Calculated properties

amorphous InGaZnO4 of low density (5.24 g/cm³), nearest metal to an H on metal at interstitial H (charge -1) by LAK ΔSCF on r2SCAN geometries (remark: not checked against measurements; a learned potential made the glass; some sites include a lasting rearrangement of the glass; most sites probably have a lower form) → 1σ scatter in ΔEB(In 3d) over 10 sites where the atom is In 0.31 eV
non-crystalline In-Zn oxide of metal composition In:Zn = 2:1, metal with a share of the trapped electrons at interstitial H (charge -1; with two electrons trapped on metals) by HSE06 ΔSCF on r2SCAN geometries (remark: not checked against measurements; a learned potential made the glass; most sites may ionize in a larger cell; some sites aren't minima in HSE06; most sites include a lasting rearrangement of the glass; most sites are probably less stable than at charge +1) → 1σ scatter in ΔEB(In 3d) over 13 sites where the atom is In 0.24 eV
amorphous In-Ga-Zn oxide (In:Ga:Zn = 4:2:3), metal atom (of those within 4 Å) whose 1s level changes most at interstitial H (charge +1) by HSE06 ΔSCF on r2SCAN geometries (remark: not checked against measurements; a learned potential made the glass; some sites aren't minima in HSE06; some sites include a lasting rearrangement of the glass) → 1σ scatter in ΔEB(In 3d) over 9 sites where the atom is In 0.33 eV
amorphous mixed oxide of indium, gallium and zinc in the atomic proportions 1:3:2, metal with a share of the trapped electrons at an O vacancy holding one H (charge -1; with two electrons trapped on metals) by HSE06 ΔSCF on r2SCAN geometries (remark: not checked against measurements; a learned potential made the glass; some sites may ionize in a larger cell; some sites include a lasting rearrangement of the glass; most sites are probably less stable than at charge +1) → 1σ scatter in ΔEB(In 3d) over 10 sites where the atom is In 0.32 eV
non-crystalline In-Zn oxide of metal composition In:Zn = 1:1, metal atom (of those within 4 Å) whose 1s level changes most at interstitial H (charge +1) by LAK ΔSCF on r2SCAN geometries (remark: not checked against measurements; a learned potential made the glass; most sites include a lasting rearrangement of the glass) → 1σ scatter in ΔEB(In 3d) over 8 sites where the atom is In 0.14 eV
amorphous mixed oxide of indium, gallium and zinc in the atomic proportions 3:1:2, metal with a share of the trapped electrons at an O vacancy holding one H (charge -1; with two electrons trapped on metals) by HSE06 ΔSCF on r2SCAN geometries (remark: not checked against measurements; a learned potential made the glass; most sites may ionize in a larger cell; some sites include a lasting rearrangement of the glass; most sites are probably less stable than at charge +1) → 1σ scatter in ΔEB(In 3d) over 16 sites where the atom is In 0.34 eV
non-crystalline In-Ga oxide of metal composition In:Ga = 1:2, metal with a share of the trapped electrons at an O vacancy holding one H (charge -1; with two electrons trapped on metals) by HSE06 ΔSCF on r2SCAN geometries (remark: not checked against measurements; a learned potential made the glass; some sites may ionize in a larger cell; most sites are probably less stable than at charge +1) → 1σ scatter in ΔEB(In 3d) over 8 sites where the atom is In 0.43 eV
amorphous mixed oxide of indium, gallium and zinc in the atomic proportions 2:1:1, nearest metal to an H on metal at an O vacancy holding one H (charge +1) by r2SCAN ΔSCF (remark: not checked against measurements; a learned potential made the glass; some sites include a lasting rearrangement of the glass) → 1σ scatter in ΔEB(In 3d) over 7 sites where the atom is In 0.16 eV, 1σ scatter in ΔEB(Zn 2p) over 6 sites where the atom is Zn 0.24 eV